Computed values

CdZn₂STe₂ [No. 21] by r2SCAN+SOC (remark: doubtful: it includes the strain energy of another functional's geometry) => formation energy from the elements -0.47 eV per atom
RuFeP₄ [No. 10], +2% biaxial strain parallel to (001) by DFT-HSE06 => conduction-band effective mass 0.73 m0
PdCo₂Pt₅Ni₂ [No. 10] by DFT-PBEsol => mean atomic volume 13.3 Å³ per atom
LiCd₂GaS₄ [No. 82], +1.5% biaxial strain parallel to (001) by DFT-HSE06 => computed energy band gap 2.93 eV